DFT results

InGaZnO₄ in a low-density amorphous state at 5.24 g/cm³, Zn atom (bonded to 4 O at 1.94 to 2.18 Å), defect-free, melt-quenched sample 8 by r²SCAN (remark: such values missed their lab check; a learned potential made the glass) → ⁶⁷Zn C_Q 33.5 MHz, asymmetry parameter η of the electric field gradient tensor 0.20
a-InGaZnO (In:Ga:Zn = 1:2:1), Zn atom (bonded to 4 O; 3.06 Å from the defect) at an O vacancy (charge 0; the missing O was bonded to 3 In and 1 Ga; nearest metals In at 1.3 Å, Ga at 2.0 Å, In at 2.4 Å, In at 2.5 Å and Zn at 3.1 Å) by LAK on r²SCAN geometries (remark: such values missed their lab check; a learned potential made the glass; the sign means little, as η is near 1) → ⁶⁷Zn C_Q 19.0 MHz
a-InGaZnO (In:Ga:Zn = 1:1:4), Zn atom (bonded to 5 O; 3.81 Å from the defect) at an O vacancy holding two H (charge 0; as two H on metals; the missing O was bonded to 1 Ga and 2 Zn; nearest metals Zn at 1.8 Å, Zn at 1.9 Å, Ga at 2.4 Å, Zn at 3.3 Å and Ga at 3.3 Å) by LAK on r²SCAN geometries (remark: such values missed their lab check; a learned potential made the glass; the sign means little, as η is near 1) → ⁶⁷Zn C_Q -16.4 MHz
a-InGaZnO (In:Ga:Zn = 2:1:1), Zn atom (bonded to 5 O at 1.93 to 2.28 Å), defect-free, melt-quenched sample 3 by r²SCAN with semicore states (remark: such values missed their lab check; a learned potential made the glass) → ⁶⁷Zn C_Q -20.2 MHz
a-InGaZnO (In:Ga:Zn = 5:1:6), Zn atom (bonded to 4 O; 3.29 Å from the defect) at an O vacancy holding two H (charge 0; as two H on metals; the missing O was bonded to 1 In and 3 Zn; nearest metals Zn at 1.9 Å, Zn at 1.9 Å, In at 2.1 Å, Zn at 2.2 Å and In at 3.6 Å) by r²SCAN (remark: such values missed their lab check; a learned potential made the glass; the sign means little, as η is near 1) → ⁶⁷Zn C_Q 12.3 MHz, asymmetry parameter η of the electric field gradient tensor 0.95
a-InGaZnO (In:Ga:Zn = 1:3:6), Zn atom (bonded to 4 O; to 5 O without the defect; 2.49 Å from the defect) at an O vacancy (charge 0; the missing O was bonded to 1 Ga and 3 Zn; nearest metals Zn at 2.1 Å, Zn at 2.1 Å, Zn at 2.5 Å, Ga at 2.6 Å and Ga at 3.1 Å) by r²SCAN (remark: such values missed their lab check; a learned potential made the glass) → ⁶⁷Zn C_Q 27.4 MHz, asymmetry parameter η of the electric field gradient tensor 0.08
amorphous In-Ga-Zn oxide (In:Ga:Zn = 1:1:2), Zn atom (bonded to 5 O; 3.58 Å from the defect) at an O vacancy (charge 0; the missing O was bonded to 2 In and 2 Zn; nearest metals Zn at 1.7 Å, In at 1.7 Å, In at 2.3 Å, Zn at 3.0 Å and Ga at 3.5 Å) by LAK on r²SCAN geometries (remark: such values missed their lab check; a learned potential made the glass; the structure isn't a minimum in HSE06) → ⁶⁷Zn C_Q -28.6 MHz
amorphous indium zinc oxide with an atomic In:Zn ratio of 1:3, Zn atom (bonded to 4 O; 3.98 Å from the defect) at an O vacancy holding two H (charge +2; as one H on metal and a hydroxyl; the missing O was bonded to 1 In and 3 Zn; nearest metals Zn at 2.0 Å, Zn at 2.3 Å, Zn at 2.4 Å, In at 2.4 Å and Zn at 3.2 Å) by LAK on r²SCAN geometries (remark: such values missed their lab check; a learned potential made the glass) → ⁶⁷Zn C_Q -21.6 MHz
amorphous indium zinc oxide with an atomic In:Zn ratio of 1:1, Zn atom (bonded to 4 O; 3.29 Å from the defect) at interstitial H (charge -1; as a hydroxyl; nearest metals In at 2.3 Å, In at 2.7 Å, Zn at 2.8 Å, In at 2.8 Å and Zn at 3.0 Å) by HSE06 on r²SCAN geometries (remark: such values missed their lab check; a learned potential made the glass; it may ionize in a larger cell; metals trap two of the electrons, and in HSE06 such forms are almost never as stable as charge +1; includes a lasting rearrangement of the glass) → ⁶⁷Zn C_Q 16.5 MHz
amorphous Ga-Zn oxide (Ga:Zn = 1:2), Zn atom (bonded to 4 O; 2.94 Å from the defect) at an O vacancy holding one H (charge -1; as H on metal; the missing O was bonded to 4 Zn; nearest metals Zn at 1.6 Å, Zn at 1.8 Å, Zn at 1.9 Å, Zn at 2.1 Å and Zn at 2.9 Å) by HSE06 on r²SCAN geometries (remark: such values missed their lab check; a learned potential made the glass; it may ionize in a larger cell; metals trap two of the electrons, and in HSE06 such forms are almost never as stable as charge +1) → ⁶⁷Zn C_Q 19.2 MHz
amorphous gallium zinc oxide with an atomic Ga:Zn ratio of 1:5, Zn atom (bonded to 4 O at 1.91 to 2.05 Å) (the higher in coupling of 2 such), defect-free, melt-quenched sample 2 by HSE06 on r²SCAN geometries (remark: such values missed their lab check; a learned potential made the glass) → ⁶⁷Zn C_Q 17.5 MHz
amorphous In-Zn oxide (In:Zn = 1:5), Zn atom (bonded to 4 O; 3.73 Å from the defect) at interstitial H (charge +1; as a hydroxyl; nearest metals Zn at 2.4 Å, Zn at 2.5 Å, Zn at 2.5 Å, Zn at 2.6 Å and Zn at 2.7 Å) by r²SCAN (remark: such values missed their lab check; a learned potential made the glass; includes a lasting rearrangement of the glass) → ⁶⁷Zn C_Q 17.8 MHz, asymmetry parameter η of the electric field gradient tensor 0.51
a-InGaZnO (In:Ga:Zn = 1:3:2), Zn atom (bonded to 4 O at 1.97 to 2.14 Å), defect-free, melt-quenched sample 5 by r²SCAN with semicore states (remark: such values missed their lab check; a learned potential made the glass) → ⁶⁷Zn C_Q -19.1 MHz
amorphous gallium zinc oxide with an atomic Ga:Zn ratio of 1:1, Zn atom (bonded to 4 O; 2.67 Å from the defect) at interstitial H (charge -1; as a hydroxyl; nearest metals Ga at 2.2 Å, Ga at 2.4 Å, Zn at 2.4 Å, Zn at 2.6 Å and Zn at 2.7 Å) by LAK on r²SCAN geometries (remark: such values missed their lab check; a learned potential made the glass; metals trap two of the electrons, and in HSE06 such forms are almost never as stable as charge +1; includes a lasting rearrangement of the glass) → ⁶⁷Zn C_Q 19.5 MHz
a-InGaZnO (In:Ga:Zn = 3:1:1), Zn atom (bonded to 5 O at 1.92 to 2.28 Å), defect-free, melt-quenched sample 1 by LAK on r²SCAN geometries (remark: such values missed their lab check; a learned potential made the glass) → ⁶⁷Zn C_Q -21.6 MHz
a-InGaZnO (In:Ga:Zn = 3:1:2), Zn atom (bonded to 4 O; 3.98 Å from the defect) at an O vacancy holding two H (charge +2; as one H on metal and a hydroxyl; the missing O was bonded to 4 In; nearest metals In at 2.0 Å, In at 2.2 Å, In at 2.3 Å, In at 2.5 Å and Ga at 3.5 Å) by LAK on r²SCAN geometries (remark: such values missed their lab check; a learned potential made the glass; includes a lasting rearrangement of the glass) → ⁶⁷Zn C_Q -26.6 MHz
a-InGaZnO (In:Ga:Zn = 2:1:3), Zn atom (neighbours O at 1.89, 1.96 and 1.97 Å; H at 1.74 Å; nearest metal Zn at 2.96 Å; 1.74 Å from the defect) at an O vacancy holding one H (charge +1; as H on metal; the missing O was bonded to 2 In and 2 Zn; nearest metals In at 1.9 Å, Zn at 1.9 Å, In at 2.4 Å, Zn at 2.4 Å and Zn at 3.7 Å) by LAK on r²SCAN geometries (remark: such values missed their lab check; a learned potential made the glass) → ⁶⁷Zn C_Q 24.6 MHz, asymmetry parameter η of the electric field gradient tensor 0.73
amorphous indium zinc oxide with an atomic In:Zn ratio of 2:1, Zn atom (bonded to 5 O; 3.97 Å from the defect) at an O vacancy (charge 0; the missing O was bonded to 3 In; nearest metals In at 1.6 Å, In at 2.0 Å, In at 2.3 Å, In at 3.6 Å and In at 3.6 Å) by LAK on r²SCAN geometries (remark: such values missed their lab check; a learned potential made the glass; it may ionize in a larger cell) → ⁶⁷Zn C_Q 11.1 MHz
a-InGaZnO (In:Ga:Zn = 4:2:3), Zn atom (bonded to 5 O; to 4 O without the defect; 2.58 Å from the defect) at interstitial H (charge -1; as a hydroxyl; nearest metals Zn at 2.3 Å, Ga at 2.5 Å, Zn at 2.6 Å, In at 2.8 Å and Zn at 2.9 Å) by HSE06 on r²SCAN geometries (remark: such values missed their lab check; a learned potential made the glass; it may ionize in a larger cell; metals trap two of the electrons, and in HSE06 such forms are almost never as stable as charge +1; includes a lasting rearrangement of the glass) → ⁶⁷Zn C_Q 9.3 MHz